RPBE//rev-vdW-DF2 gives the reaction SiH3CH3* → CH3* + SiH3* on Si-terminated NbSi2(10-12) precovered with 6.5 Br per nm² (1.53 nm² cell) (remark: the surface itself rearranges; the layer rearranges into a higher form than its reference, and a lower one may exist) a reverse barrier referenced to the products adsorbed separately of 1.39 eV and an ETS relative to the gas-phase reactant of 2.60 eV. r2SCAN+rVV10 predicts that the band of the antisymmetric C-H stretch of CH3 bonded to Si (6 modes per cell) at the reacting site after the step SiMe3(NMe2) → SiMe3* + NMe2* on bare Cu(111) surface (0.9 nm² surface cell) (remark: such values missed their lab check in r2SCAN+rVV10; the product may have lower forms) has a minimum harmonic wavenumber among the band's modes of 3059 cm^-1 and a maximum harmonic wavenumber among the band's modes of 3089 cm^-1. r²SCAN predicts that interstitial O near the interface of monoclinic HfO2(001) on amorphous SiO2 (0.1 Å into the monoclinic HfO2 from interface 1, bonded to 1 O at charge +2, bonded to 2 Si at charge -2, Fermi level at the VBM of monoclinic HfO2, against O2 molecules) (remark: one site in one model; its depth differs with its charge; not checked against measurements) has a formation energy (q = +1) of 0.59 eV. PBE0-D3(BJ)//ωB97X-D3(BJ) predicts that SiCl2(NH2)2 + NH3 → SiCl(NH2)3 + HCl (gas-phase protonolysis) has an enthalpy of reaction at 298 K of 35.8 kJ/mol. RPBE gives Mo3Al (Pm-3n) (Cr3Si structure, under uniaxial tensile stress along [100]) a true tensile stress at 15% strain of 32.4 GPa and a true tensile stress at 17.5% strain of 34.4 GPa. r²SCAN gives an O atom (bonded to 1 In and 4 Zn; 2.66 Å from the defect) at an O vacancy holding one H (charge -1; as H on metal; the missing O was bonded to 1 In and 3 Zn; nearest metals Zn at 1.9 Å, Zn at 2.1 Å, Zn at 2.1 Å, In at 2.2 Å and Zn at 3.1 Å) in amorphous In-Zn oxide (In:Zn = 1:3) (remark: not checked against measurements; a learned potential made the glass; it may ionize in a larger cell; metals trap two of the electrons, and in HSE06 such forms are almost never as stable as charge +1; without the cell's charged background, about 0.2 eV higher per unit of positive charge; with the core hole its sign may differ) an initial-state contribution to the O 1s binding energy shift from the average over O atoms in the defect-free film of 0.37 eV and an initial-state O 1s core-level binding energy shift relative to the same atom in the defect-free structure of 0.04 eV. binary-encounter-Bethe (BEB) theory on G0W0 levels//ωB97X-D3(BJ) gives gaseous ZrBr4 (name: zirconium tetrabromide) (remark: not checked against measurements) a total cross section for ionization by electron impact at 12 eV of 0.542 Å², a total cross section for ionization by electron impact at 15 eV of 4.43 Å², a total cross section for ionization by electron impact at 20 eV of 10.0 Å², a total cross section for ionization by electron impact at 30 eV of 16.4 Å², a total cross section for ionization by electron impact at 50 eV of 20.6 Å² and a total cross section for ionization by electron impact at 70 eV of 20.8 Å². harmonic transition-state theory on optB88-vdW//rev-vdW-DF2 predicts that the dissociation of adsorbed SiH3N(CH3)2 into adsorbed SiH2N(CH3)2 and adsorbed H on the Si-terminated (011) surface of PtSi (b < a < c setting) precovered with 5.1 F per nm² (supercell area of 1.58 nm²) (remark: the same calculation in rev-vdW-DF2 missed its lab check on clean surfaces' barriers; the surface itself rearranges; the layer rearranges into a higher form than its reference, and a lower one may exist; DFT didn't follow the whole path; may be too fast, as any rise to the separated fragments isn't counted) has a log10 k_fwd (s⁻¹) at 200 °C of 7.1, a log10 k_fwd (s⁻¹) at 300 °C of 7.9 and a log10 k_fwd (s⁻¹) at 400 °C of 8.4. r²SCAN gives Si migration by the vacancy mechanism in Au (Fm-3m) (on Au's site, paired with a vacancy of Au) (remark: this method missed its lab check on differences between solutes) an intrinsic diffusion activation energy (equilibrium vacancies) of 0.23 eV and an extrinsic diffusion activation energy (fixed vacancy concentration) of -0.20 eV. LAK with a full core hole on r2SCAN geometries gives an O atom (of a hydroxyl; neighbours Zn at 1.97 Å (which has 4 O), Zn at 2.08 Å (5 O), Zn at 2.21 Å (5 O); H at 0.976 Å; 0.98 Å from the defect) at interstitial H (charge +1; as a hydroxyl; nearest metals Zn at 2.4 Å, Zn at 2.5 Å, Zn at 2.5 Å, Zn at 2.7 Å and In at 3.2 Å) in amorphous 1:1:4 indium-gallium-zinc oxide (1 eV broadening, energies calibrated against the measured ZnO peak) (remark: such values missed their lab check; a learned potential made the glass) a photon energy at which the O K-edge absorption cross section first reaches 0.25 Mb of 533.53 eV, a normalized first moment of the O K-edge XAS spectrum over 528–548 eV of 539.06 eV, an E_peak (O K-edge XAS, peak 1 of 2) of 536.4 eV and a position of the 2nd of 2 oxygen K-edge absorption peaks of 540.3 eV. rev-vdW-DF2 gives the band of the skeletal bend at Ti bonded to three N and three Ru (one mode per cell) at the reacting site after the step Ti(NMe2)4 → Ti(NMe2)3* + NMe2* on bare Ru(0001) (1.0 nm² cell) (remark: such values missed their lab check in r2SCAN+rVV10; the product may have lower forms) a harmonic wavenumber of 316 cm^-1. ωB97M-V//ωB97X-D3(BJ) gives the encounter complex in the gas-phase protolytic reaction of Ta(OH)3I2 with H2O yielding Ta(OH)4I and HI (spin singlet) (remark: not checked against measurements) a H − H(separated reactants) at 298 K of -67.7 kJ/mol. rev-vdW-DF2 gives the HCl* dissociation step to Cl* + H* on RhAl(110), Al/Rh termination, 8.9 O per nm² precoverage (supercell area of 1.01 nm²) (remark: this method missed its lab check on clean surfaces' barriers; the saddle has no imaginary mode on a rigid slab; the surface itself rearranges; may include a further rebuilding of the surface; any barrier to entering the layer is left out) an ETS relative to the gas-phase reactant of -0.34 eV. r2SCAN+rVV10 predicts that a single Mn adatom on graphene under 3% of biaxial tension (remark: this method missed its lab check on barriers) has a hopping barrier along the easiest diffusion direction of 0.130 eV. r²SCAN gives a Ge(Zr)-O(i) pair in monoclinic zirconia (P21/c) (charge +2, at a 3-fold site of O, C1 symmetry, atom: the defect's O with the shorter distance to its nearest O, with 1 O and 3 Zr as neighbours) a maximum eigenvalue of the atom's 3×3 on-site Hessian block (all other atoms frozen) of 25.3 eV/Å², an intermediate principal value of the onsite force-constant tensor Φii (all other atoms clamped) of 9.83 eV/Å² and a smallest eigenvalue of the on-site force-constant matrix with all other atoms held fixed of 6.75 eV/Å². r2SCAN+rVV10 on rescaled r2SCAN geometries predicts that O at a vacancy trap on the V sublattice of vanadium carbide (VC) (Fm-3m) (O neighboring 5 V, matrix C moved off the regular sites, counting the energy to form the vacancy, H2O as O source and H2 as by-product, removed V sent to its elemental reservoir) (remark: not checked against measurements; run without spin, though r2SCAN would give the crystal moments) has an energy of solution ΔE_sol (ZPE not included) of 3.56 eV and an energy of dissolution (r2SCAN ZPVE included) of 3.33 eV. HSE06+D3(BJ) predicts that a dangling bond on oxygen bridging two hafnium atoms, with hydrogen introduced, near the interface of an amorphous HfO2 film on a single layer of MoS2 (1.2 Å deep in a-HfO2, measured from interface 1) (remark: one site in one model; a lower structure may be missing; not checked against measurements) has an E_pass with H2 molecules, EF at midgap of monolayer MoS2, negative means exothermic of -2.25 eV. rev-vdW-DF2 gives gaseous Tl(acac) (from the crystal with space group Iba2, 4 formula units per primitive cell) a dipole moment of 0.19 D, a lowest normal-mode frequency (harmonic) of 68 cm^-1 and a ⟨Tl–O⟩ of 2.378 Å. PBEsol on HSE06 geometries predicts that the Mn(i) defect in germanium-I (at the measured lattice, charge +1, spin 2, about C3v symmetry, nucleus: Ge with 4 Ge at 2.45 to 2.53 Å and 1 Mn at 2.46 Å, 2.46 Å from the atom with the most spin) (remark: the isotropic part lacks core polarization) has an a_iso(⁷³Ge) of 8.03 MHz and a ⁷³Ge dipolar hyperfine constant T (A∥ = a_iso + 2T) of 0.75 MHz. PBEsol gives cobalt (Co) (P63/mmc) (pure shear stress on the (11-22) plane in the [11-2-3] direction) a shear-induced dilatation at 1.4% shear strain of 0.0 %, a shear-induced dilatation at 3.5% shear strain of 0.1 %, a shear-induced dilatation at 7% shear strain of 0.3 %, a shear-induced dilatation at 8.8% shear strain of 0.5 %, a shear-induced dilatation at 10.5% shear strain of 0.7 % and a shear-induced dilatation at 11.2% shear strain of 0.8 %. DD-r2SCAN gives the Ge(i) defect in cubic scandium oxide (in the lowest-lying minimum on its diffusion path) (remark: not checked against measurements) a relaxation volume at charge +4, Fermi level at the top of the valence band of 11.8 Å^3 and a charge-state +4 relaxation volume, Fermi level pinned to the conduction band edge of 17.0 Å^3. rev-vdW-DF2//r2SCAN+rVV10 gives the ligand transfer F* + CH3OH → OCH3* + HF, which hands OCH3 to a top Zr atom (originally bonded to 6 F) on β-ZrF4(100) (1.54 nm² cell) (remark: not checked against measurements) an adsorption energy of the unreacted molecule (negative = exothermic) of -1.31 eV, an E_rxn, isolated reactants to isolated products of -0.07 eV, a reaction energy with products still adsorbed, relative to the separated reactants of -0.29 eV and a desorption energy (E_des) of the gas-phase product of 0.22 eV. RPBE on rescaled r2SCAN geometries gives a free-standing [100] nanowire (d = 0.47 nm) of osmium monosilicide (OsSi) (Pm-3m) (4 atoms per unit cell, composition Os2Si2, T = 300 K, transport along the wire axis) (remark: not checked against measurements; run without spin, though it may be magnetic) a ballistic conductance Gb of 3.94 G₀, a G_ballistic/A of 1.73 ×10¹⁵ S/m², a specific ballistic conductance (G/A) divided by its bulk value of 3.79 and an electrical conductivity normalized to the bulk value for the same constant relaxation time of 1.77. harmonic transition-state theory on optB88-vdW//rev-vdW-DF2 gives the surface reaction MoI2* + H* → MoI* + HI* on an Mo/Si-terminated tetragonal MoSi2(110) slab (remark: the same calculation in rev-vdW-DF2 missed its lab check on barriers; a lower path, on which other bonds change too, may exist) a common logarithm of the rate constant of the forward reaction in s⁻¹ per site, at 200 °C and unit coverages of -8.2, a common logarithm of the rate constant of the forward reaction in s⁻¹ per site, at 300 °C and unit coverages of -4.5, a common logarithm of the rate constant of the forward reaction in s⁻¹ per site, at 400 °C and unit coverages of -1.9 and a log10(k_rev/s⁻¹) at 300 °C, per site at unit coverages of 11.8. r²SCAN predicts that Au on B's site at the B core of the 30° Shockley partial in BAs (F-43m) (Burgers vector 1/6⟨112⟩, line along ⟨110⟩, glide plane (111), core structure: glide set, with its core atoms paired along the line, one defect per 13.5 Å of line) (remark: this method missed its lab check in Si; the clean dislocation would itself be charged) has an Eb to the dislocation (Eb > 0 attractive), EF at midgap, q_core = 0, q_bulk = -1 of 1.82 eV. ωB97M-V/SMD//B3LYP-D4 with no outer waters gives aqueous [Ge(C9H6NO)(OH)4]⁻ (octahedral, singlet, ligand bound by 1 phenolic O and 1 ring N; ligand, in any protonation state: 8-hydroxyquinolinate) a Ge IAO atomic charge of 1.64 e, an intrinsic atomic orbital charge on the 8-hydroxyquinolinate ligand of -0.39 e, an average IAO charge per hydroxide ligand of -0.56 e and a max q_IAO(H) of 0.384 e. DLPNO-CCSD(T)/CBS//B3LYP-D4 plus ωB97M-V/SMD solvation gives water attack on cluster-modeled AlN (Al(OH)2(H2O)-NH2) with Al-N bond rupture in aqueous solution (hydrolyzed in pure water, 3 more waters included explicitly) (remark: this method missed its lab check; the change with temperature is unreliable; the metal has fewer neighbors than in many solids, so may react far more easily than its film; the metal may hold too few waters; ωB97M-V's barriers on metals are below measured ones) a base-10 logarithm of the per-bond Eyring rate (s⁻¹) in neat water at 80 °C of 5.7 and a base-10 logarithm of the per-bond Eyring rate (s⁻¹) in neat water at 160 °C of 5.6. r2SCAN+rVV10 predicts that a C atom (in C4H10AlO3; bonded to 2 H, O and C) of the adsorbed product of the step O-AlEt2* + O3 → O-AlEt(OOOEt)* (earlier: AlEt3 monomer binds at O-H and loses Et as C2H6) on α-cristobalite SiO2(101) slab with single (Q3) silanols at a coverage of 4.9 nm⁻² (adsorbate coverage of 0.61 per nm²) (remark: the product may have lower forms) has a carbon–hydrogen bond length of 1.09 Å, a carbon–oxygen bond length of 1.43 Å, a d_C-C of 1.51 Å and a height along the surface normal, measured from the adsorbate-free slab's topmost heavy atom of 1.1 Å. G0W0@ωB97X-D3(BJ)//ωB97X-D3(BJ) gives gaseous VCl3(SMe) (name: trichloro(methanethiolato)vanadium) (remark: not checked against measurements) an ionization energy of occupied level 13, counted from the highest, degenerate levels grouped of 13.7 eV, an ionization energy of occupied level 14, counted from the highest, degenerate levels grouped of 13.8 eV, an ionization energy of occupied level 15, counted from the highest, degenerate levels grouped of 15.7 eV, an ionization energy of occupied level 16, counted from the highest, degenerate levels grouped of 20.8 eV, an ionization energy of occupied level 17, counted from the highest, degenerate levels grouped of 24.8 eV and an ionization energy of occupied level 18, counted from the highest, degenerate levels grouped of 24.9 eV. r²SCAN predicts that a N(P)-Vac(P) pair in zinc-blende indium phosphide (F-43m) (charge +1, atom: P with 4 In at 2.54 to 2.60 Å, 4.1 Å from the defect) has a ground-state Bader charge of P of -0.82 e and a change in P Bader charge relative to the perfect crystal of 0.00 e. HISS gives a V_O–2H complex near the HfO2/GaN(0001) interface (0.8 Å from the Ga-face GaN (0001) interface (interface 1) into the amorphous HfO2) (remark: one site in one model; includes a wider rearrangement of the stack; the passivant doesn't stay bonded at the defect; not checked against measurements) an energy released on binding 2 free H atoms at constant charge +1 of 3.20 eV. r²SCAN predicts that an As(Ge)-Vac(O) pair in argutite (germanium dioxide) (charge -1, atom: Ge with 5 O at 1.91 to 1.96 Å, 1.8 Å from the defect) (remark: the vacancy's electrons may be shared out unevenly) has a ground-state Bader charge of Ge of 1.98 e and a change in Ge Bader charge relative to the perfect crystal of -0.60 e.